Task: estimate the B1WC result for orthorhombic Ga4 Sb2 Sn1 Te1 [Fmm2] (I4̄2m site ordering).
Answer: computed bandgap energy 0.62 eV

Q: What does PBEsol+D3 give for monoclinic As1 Ca1 Zn1 [C2/m] (remark: without LO-TO splitting)?
A: The highest Γ-point phonon frequency is 247 cm-1.

Task: estimate the r²SCAN result for monoclinic Hf1 Mo4 O16 Zr1 [C2] ((001)-plane biaxial strain: +0.5%).
Answer: photon energy at which the absorption coefficient reaches 10 μm⁻¹ 3.695 eV, optical reflectivity at a wavelength of 589 nm 17.16 %, index of refraction at 589 nm 2.415, k at 589 nm 0.000, index of refraction at 193 nm 2.070 and k at 193 nm 1.176

Task: estimate the r²SCAN result for BaSrMgLaTe4 [P2/m].
Answer: incompressibility 41 GPa

Q: What does HISS give for Au5Zn4Ge [P4/mmm] (at 16 GPa)?
A: The atomic volume is 14.7 Å^3/atom.

Task: estimate the r2SCAN+SOC result for monoclinic Li2 Mg1 S6 Y3 [C2/m] ([001], [010] shear strain component = +2.25%).
Answer: electronic density of states near the Fermi level (within about 0.4 eV) 0.228 states/eV per atom

Q: What does PBEsol give for orthorhombic As2 Ga1 In1 [Cmmm]?
A: The computed bandgap energy is 0.00 eV.
In experiments on Ga0.5In0.5As (alloy, F-43m), the band gap is 0.81 eV.

Task: estimate the SevenNet-l3i5 (machine-learned potential) result for trigonal Ag2 Cu7 [P3̄1m] (using the Ni₂Cu₇ cell parameters).
Answer: C44 43.24 GPa, Hill-averaged Poisson ratio 0.416, longitudinal acoustic velocity (polycrystalline average) 6.080 km s⁻¹, polycrystalline transverse sound velocity 2.311 km s⁻¹ and elastic-constant Debye temperature TD 346.1 K